When a-SiO$_{2}$–GeO$_{2}$–Al$_{2}$O$_{3}$ (82.1 mol% SiO$_{2}$, 12.6 mol% GeO$_{2}$, 5.3 mol% Al$_{2}$O$_{3}$) is calculated with r2SCAN (remark: a learned potential made the glass), the static dielectric constant is 4.351. We ran r2SCAN on a-In$_{2}$O$_{3}$–SiO$_{2}$ (65.3 mol% In$_{2}$O$_{3}$, 34.7 mol% SiO$_{2}$) (remark: a learned potential made the glass) and found that its static dielectric constant is 13.847. We ran r2SCAN on a-HfO$_{2}$–Al$_{2}$O$_{3}$–SiO$_{2}$ (79.1 mol% HfO$_{2}$, 13 mol% Al$_{2}$O$_{3}$, 7.9 mol% SiO$_{2}$) (remark: a learned potential made the glass) and found that its static dielectric constant is 15.017. We ran r2SCAN on a-SiO$_{2}$–Al$_{2}$O$_{3}$–P$_{2}$O$_{5}$ (78 mol% SiO$_{2}$, 17.1 mol% Al$_{2}$O$_{3}$, 4.9 mol% P$_{2}$O$_{5}$) (remark: a learned potential made the glass) and found that its static dielectric constant is 4.818. We ran r2SCAN on amorphous Si83Zr17 oxynitride with 16% N (remark: a learned potential made the glass) and found that its static dielectric constant is 6.178. We ran r2SCAN on a-In$_{2}$O$_{3}$–SnO$_{2}$–SiO$_{2}$ (41.8 mol% In$_{2}$O$_{3}$, 34 mol% SnO$_{2}$, 24.1 mol% SiO$_{2}$) (remark: a learned potential made the glass) and found that its static dielectric constant is 13.337. We ran r2SCAN on a-Sn$_{7}$Se$_{74}$S$_{19}$ (at.%) (remark: a learned potential made the glass) and found that its static dielectric constant is 7.706. We ran r2SCAN on amorphous Hf73Ta27 oxide (remark: a learned potential made the glass) and found that its static dielectric constant is 20.127. We ran r2SCAN on a-HfO$_{2}$-ZrO$_{2}$ (molar ratio 62:38) (remark: a learned potential made the glass) and found that its static dielectric constant is 19.812. When a-HfO$_{2}$–ZrO$_{2}$–Al$_{2}$O$_{3}$ (45.3 mol% HfO$_{2}$, 38.4 mol% ZrO$_{2}$, 16.3 mol% Al$_{2}$O$_{3}$) is calculated with r2SCAN (remark: a learned potential made the glass), the static dielectric constant is 17.570. We ran r2SCAN on a-HfO$_{2}$–TiO$_{2}$–ZrO$_{2}$ (43 mol% HfO$_{2}$, 31 mol% TiO$_{2}$, 26 mol% ZrO$_{2}$) (remark: a learned potential made the glass) and found that its static dielectric constant is 23.442. When a-Al$_{2}$O$_{3}$–HfO$_{2}$–SiO$_{2}$–ZrO$_{2}$ (29.9 mol% Al$_{2}$O$_{3}$, 31.2 mol% HfO$_{2}$, 22.1 mol% SiO$_{2}$, 16.9 mol% ZrO$_{2}$) is calculated with r2SCAN (remark: a learned potential made the glass), the static dielectric constant is 11.059. When amorphous Ta64La22Hf14 oxide is calculated with r2SCAN (remark: a learned potential made the glass), the static dielectric constant is 20.250. When amorphous As30Se39Te31 is calculated with r2SCAN (remark: a learned potential made the glass), the static dielectric constant is 19.459. We ran r2SCAN on a-Sn$_{8}$Se$_{92}$ (at.%) (remark: a learned potential made the glass) and found that its static dielectric constant is 9.144. We ran r2SCAN on amorphous Si64Mg36 oxynitride with 63% N (remark: a learned potential made the glass) and found that its static dielectric constant is 8.884.